Simulation summary

We ran r²SCAN + T-matrix and Boltzmann transport on a P atom occupying an Al lattice site (P_Al) in wurtzite aluminium nitride (P63mc) (charge q = 0, n_def = 1×10²⁰ cm⁻³) (remark: this method missed its lab check) and found that its mean defect-induced phonon scattering rate at 2 THz is 2.5 ns⁻¹, its mean defect-induced phonon scattering rate at 3 THz is 25 ns⁻¹, its mean defect-induced phonon scattering rate at 4 THz is 220 ns⁻¹, its mean defect-induced phonon scattering rate at 6 THz is 110 ns⁻¹, its mean defect-induced phonon scattering rate at 8 THz is 110 ns⁻¹ and its mean defect-induced phonon scattering rate at 12 THz is 120 ns⁻¹.

When Ti(N(CH3)2)2(NH3) adsorbed on N/Ti-terminated TiN(100) is calculated with rev-vdW-DF2, the shortest interfacial Ti–N bond, adsorbate Ti to surface N is 1.93 Å, the minimum Ti-Ti bond length between adsorbate and surface is 2.77 Å, the shortest interfacial N–Ti bond, adsorbate N to surface Ti is 2.28 Å, the max. Ti-N bond length (adsorbate) is 2.27 Å and the intra-adsorbate C–N bond length is 1.46 Å.